First-principles data

Task: estimate the r²SCAN result for ordered Ga0.5Al0.5P (space group Pna2_1).
Answer: mean atomic volume 20.4 Å^3/atom